compound  symmetry  system  theory  remark  result
hexagonal Nb$_{4}$GeC$_{2}$Sb  P$\bar{6}$m2, #187  gallium on the germanium site (Ga$_{\mathrm{Ge}}$), sublattice concentration 1/4  r2SCAN+rVV10  -  substitution energy E$_{sub}$ 0.21 eV
V6NiP  P3  -  HSE06  doubtful: it includes the strain energy of another functional's geometry  heat of formation -0.43 eV/atom
rhombohedral Bi$_{2}$SbTe  R$\bar{3}$m, #166  (10$\bar{1}$0) slab, d$_{slab}$ = 8.0 Å  HISS  -  vacuum work function 4.50 eV
triclinic SrAuZn$_{11}$  P$\bar{1}$, #2  -  GGA-PBEsol  -  density of states within about 0.4 eV of the Fermi energy 0.323 states/eV per atom
tetragonal In$_{3}$AlSb$_{4}$  I$\bar{4}$2m, #121  mercury on the indium site (Hg$_{\mathrm{In}}$) (site 2 of 2), sublattice concentration 1/12  GGA-PBEsol  -  theoretical HOMO-LUMO energy gap ΔE$_{HL}$ 0.000 eV
La2GeS5  Pbam  neutral Ge vacancy, 32-atom cell, from the pure elements  r2SCAN-L  doubtful: it includes the strain energy of another functional's geometry  defect formation energy 2.47 eV
cubic Ba$_{4}$As$_{2}$Se  Fd$\bar{3}$m, #227  -  HSE06  doubtful  hole conductivity effective mass (directional harmonic mean) 3.278 m_0
trigonal ZrSn$_{4}$S$_{2}$Se$_{8}$  P3m1, #156  phosphorus on the selenium site (P$_{\mathrm{Se}}$) (site 5 of 8), sublattice concentration 1/24  rVV10  doubtful  substitution energy E$_{sub}$ 1.68 eV
hexagonal Ti$_{6}$Al$_{2}$P  P$\bar{6}$2m, #189  neutral antisite phosphorus on the aluminum sublattice (P$_{\mathrm{Al}}$), 54 atoms per supercell  mBEEF  -  density of states within about 0.4 eV of the Fermi energy 0.829 states/eV per atom
Bi$_{3}$Te$_{4}$  -  2D sheet  HSE06  doubtful  density of states within about 0.4 eV of the Fermi energy 0.376 states/eV per atom
tetragonal Fe$_{4}$PtNi$_{3}$  P4/mmm, #123  zinc on the nickel site (Zn$_{\mathrm{Ni}}$) (site 1 of 3), sublattice concentration 1/12  r2SCAN+rVV10  -  substitution energy E$_{sub}$ 0.28 eV
tetragonal CaAu$_{2}$GaAl  P4/nmm, #129  (100) slab, d$_{slab}$ = 8.6 Å  GGA-PBEsol  doubtful  density of states within about 0.2 eV of the Fermi energy 0.396 states/eV per atom